rhombohedral ordered Ga1.5Al0.5O3 (R3) was studied in r²SCAN, where its formation energy equals -2.36 eV per atom.
rhombohedral InV7O18 (R32) was studied in r²SCAN+U, where its formation energy equals -2.28 eV per atom.
Within r²SCAN+rVV10, NF3·3HF (R-3) is found to have a net magnetic moment of 0.00 μB per atom.
rhombohedral Mg3NbN3F (R3m) was studied in r²SCAN, where its width of the hyperbolic range of photon energy equals 0.89 eV, its chroma C* equals 12, its lightness L* equals 51, its redness a* equals -7, its yellowness b* equals -10 and its least plasma energy over polarisations equals 0.17 eV.
Within r²SCAN, monoclinic Pb4Hf3TiO12 (Pc) is found to have a formation energy of -2.70 eV per atom.
triclinic BiAl4Sn3P4S20Br (P1) was studied in r²SCAN+rVV10, where its density equals 2.95 g/cm³, its energy above competing phases equals 62 meV/atom and its cohesive energy equals 3.79 eV/atom.
brannerite-type ZnV2O6 (C2/m) was studied in r²SCANh, where its net magnetic moment equals 0.00 μB per atom.
breithauptite (NiSb) (P63/mmc) was studied in Eliashberg theory (on r²SCAN's linear response, with PBEsol's spin-orbit correction), where its Sommerfeld coefficient γ in r2SCAN, with any correction for spin-orbit coupling equals 2.51 mJ/(mol K²), its superconducting temperature by anisotropic Eliashberg theory in r2SCAN, with any correction for spin-orbit coupling equals 0.0 K, its electron-phonon coupling λ equals 0.28, its superconducting temperature by isotropic Eliashberg theory equals 0.0 K, its product of λ and the phonons' mean square energy in r2SCAN, with any correction for spin-orbit coupling equals 81 meV² and its logarithmic mean energy of the phonons that couple in r2SCAN, with any correction for spin-orbit coupling equals 14.5 meV.
Within r²SCAN+rVV10, Sr2HgAs2 (Cmc21) is found to have a density of 6.15 g/cm³, an energy above competing phases of -34 meV/atom and a cohesive energy of 3.22 eV/atom.
The (100) surface of CeMnO3 perovskite (Pnma) was studied in r²SCAN, where its work function equals 3.59 eV.
GaS2 (R3m) was studied in G₀W₀@r²SCAN, where its inelastic mean free path of electrons at 5 eV by G0W0 equals 1.2 nm, its lifetime of holes at 2 eV by G0W0 equals 2.0 fs and its inelastic mean free path of holes at 2 eV by G0W0 equals 0.7 nm.
Within r²SCAN+U, triclinic Zr11VO24 (P1) is found to have a volume of 11.7 Å³ per atom.
The (001) surface of tetragonal LiGe (I4_1/amd) was studied in r²SCAN, where its surface energy equals 0.16 J/m².
Mg6Se5S (C2/m) was studied in r²SCAN, where its bulk modulus equals 69 GPa.
orthorhombic DyAlO3 (Pnma) (temperature: 300) was studied in Boltzmann equation in PET-OMat, on a structure that the potential relaxed and DFT didn't, where its share of the lattice thermal conductivity that is tunnelling between modes at 300 K by the Boltzmann equation in a learned potential equals 7.00 %, its share of the heat-carrying phonons' scattering that is by four-phonon collisions at 300 K by the Boltzmann equation in a learned potential equals 5.0 %, its free path beyond which half of the heat is carried at 300 K by the Boltzmann equation in a learned potential equals 61.8 nm, its lattice thermal conductivity along a at 300 K by the Boltzmann equation in a learned potential equals 7.64 W/(m K), its lattice thermal conductivity along b at 300 K by the Boltzmann equation in a learned potential equals 9.71 W/(m K) and its lattice thermal conductivity along c at 300 K by the Boltzmann equation in a learned potential equals 9.91 W/(m K).
Within derived from AMSET without the carriers' screening of phonons (r²SCAN's bands fitted to HSE06's, with spin-orbit coupling), and from the phonons' Boltzmann equation (r²SCAN+rVV10), orthorhombic LaAsSe (Pnma) (temperature: 300) is found to have a peak figure of merit with electrons at 600 K for the lattice scaled from 300 K of 0.44.